Simulation summary

karrooite (magnesium dititanate) (Cmcm, orthorhombic) was studied in DFT-PBEsol, where its formation energy equals -3.11 eV atom⁻¹. When it is measured, the formation enthalpy is -2509.3 kJ/mol (298 K, solution calorimetry).

SbB3N4 (Imm2) was studied in GFN1-xTB (tight binding), where its cell volume per atom equals 13.4 Å^3/atom.

GeTa2C2Sn (P3m1) was studied in DFT (LDA), where its cell volume per atom equals 16.4 Å^3/atom.

Within DFT (LDA), IrCoAl4 (P4/mmm, tetragonal) is found to have a cell volume per atom of 15.4 Å^3/atom.

Sc2Ge2Te5 (P-3m1, trigonal) (uniaxially strained by +2.4% along [11-20], zero transverse strain) was studied in DFT (LDA), where its calculated Eg equals 0.70 eV.

Li2TaNbO6 (Amm2) (+4.5% biaxial strain in the (100) plane, other dimensions held) was studied in DFT-PBE, where its mean nearest-neighbor separation equals 1.937 Å, its d_min(Li–first shell) equals 2.064 Å and its first-shell Li bond distance (max.) equals 2.203 Å.

Within revPBE+D3(BJ), GaP (gallium phosphide) (R-3m, rhombohedral) is found to have a one-third of the trace of the high-frequency dielectric tensor of 12.07 and a directionally averaged long-wavelength refractive index of 3.474. In experiments on GaP (sphalerite, F-43m), the refractive index is 3.37. In experiments on GaP (zincblende, F-43m), the electronic permittivity is 9.036.

GeSi2N4 (Pm) (-1.5% biaxial strain in the (010) plane) was studied in HSE06@PBE, where its calculated Eg equals 5.09 eV.

W2RuFe3 (Ama2, orthorhombic) (+1% biaxial (010) strain at constant perpendicular cell length) was studied in MACE-MPA-0 (machine-learned potential), where its strain energy Es equals 4.495 meV atom⁻¹ and its avg. in-plane stress (+ = tension) equals 5.331 GPa.

Within HSE06@PBE, a sheet of GaS (gallium(II) sulfide) is found to have a calculated Eg of 3.53 eV.

Si2GeO6 (C2, monoclinic) was studied in DFT (r2SCAN) (remark: doubtful), where its direction-averaged hole mass mh (harmonic mean) equals 3.318 mₑ.

Within DFT-PBE, TaNbCN (Pmm2, orthorhombic) (+2% axial strain in the [010] direction) is found to have a first-shell N bond distance (max.) of 2.284 Å and an average transverse strain of -0.301 %.

Within DFT-PBE, ScTlS2 (P63/mmc, hexagonal) (remark: doubtful) is found to have an electron effective mass m* of 1.51 mₑ.

A sheet of Mg2Cd2I5Cl3 (+1% biaxial strain in its plane) was studied in DFT (LDA), where its IP equals 6.23 eV.

Mg3Se2S (Imm2, orthorhombic) was studied in DFT-PBE, where its mass density equals 2.849 g cm⁻³, its mean nearest-neighbor separation equals 2.511 Å, its lattice constant a equals 4.165 Å, its cell length b equals 12.50 Å, its cell length c equals 5.886 Å and its average distance from the Mg site to its 4 nearest neighbors equals 2.552 Å.

ordered Ta0.5Nb0.5O2 (Cmmm, orthorhombic) was studied in PBEsol+U, where its cell volume per atom equals 11.7 Å^3/atom.

ordered Ga0.75Al0.25N (P-43m, cubic) (biaxial ε∥ = +1%, (001) plane) was studied in DFT-PBEsol (remark: without LO-TO splitting), where its highest phonon wavenumber at q = 0 (without LO–TO splitting) equals 686 1/cm.

Within MACE-MPA-0 (machine-learned potential), Co2Au2In3Al3 (Pm, monoclinic) is found to have a lowest Γ-point phonon frequency excluding acoustic modes (imaginary reported as negative) of 43.03 1/cm.

Within DFT-PBEsol, Ga5BN4Sb2 (P3m1) is found to have a cell volume per atom of 15.0 Å^3/atom.

Within revPBE, Sc2TlBi3 (P-6m2, hexagonal) is found to have a density of states within about 0.2 eV of the Fermi energy of 0.676 states/eV per atom.

Within PBE+U, Gd2Co3Ga9 (Cmcm, orthorhombic) is found to have a total magnetic moment per atom of 0.00 Bohr magnetons per atom.

Within DFT-PBEsol, CaMg2Sb2 (P-3m1, trigonal) (biaxial ε∥ = +1.5%, (0001) plane) is found to have a strain energy Es of 3.608 meV atom⁻¹ and an avg. in-plane stress (+ = tension) of 1.371 GPa.

ordered W0.5Mo0.5Se2 (Pmmn, orthorhombic) was studied in PET-OMAD-S+D3(BJ) (machine-learned potential) (remark: without LO-TO splitting), where its highest phonon wavenumber at q = 0 (without LO–TO splitting) equals 348 1/cm.

Within DFT (LDA), Mg2ZnO3 (I4/mmm, tetragonal) (+1.6% axial strain in the [100] direction) is found to have a lowest Γ-point phonon frequency excluding acoustic modes (imaginary reported as negative) of 164.6 1/cm.

La2Co3 (Cmce, orthorhombic) (+2% biaxial (001) strain at constant perpendicular cell length) was studied in DFT-PBEsol, where its density of states within about 0.2 eV of the Fermi energy equals 1.031 states/eV per atom, its spin polarization around the Fermi energy equals -31.48 % and its avg. in-plane stress (+ = tension) equals 3.337 GPa.

ordered Ta0.2Nb0.8N (R-3m, rhombohedral) was studied in DFT-PBE, where its density of states within about 0.2 eV of the Fermi energy equals 0.477 states/eV per atom.

ScCuO2 (P3m1, trigonal) was studied in SevenNet-l3i5 (machine-learned potential), where its formation energy equals -2.18 eV atom⁻¹.

Within WC, ordered Mg0.5Zn0.5Se (P4/mmm, tetragonal) (under +2.25% shear between [110] and [001]) (remark: doubtful) is found to have a density of states within about 0.2 eV of the Fermi energy of 0.149 states/eV per atom.

Within optB88-vdW, a sheet of BiI3 (bismuth triiodide) is found to have an E_vac − E_CBM of 4.28 eV.

Within DFT-PBEsol, Co2PtPd (Cmmm, orthorhombic) (FM) is found to have a density of states within about 0.4 eV of the Fermi energy of 1.224 states/eV per atom, a spin polarization around the Fermi energy of -69.29 % and a maximum local spin moment of 2.003 Bohr magnetons.

Within DFT-PBEsol, In2GaSb3 (P3m1, trigonal) (-3% axial strain in the [0001] direction) is found to have a lattice constant a of 4.552 Å, a cell length c of 10.75 Å, a mass density of 5.723 g cm⁻³, a mean nearest-neighbor separation of 2.719 Å, a d_min(In–first shell) of 2.780 Å and a first-shell In bond distance (max.) of 2.788 Å.

NiPd (Pm-3m, cubic) was studied in DFT (LDA) (remark: doubtful: the k-mesh, or the interpolation on it, may be too coarse), where its formation energy equals 0.08 eV atom⁻¹.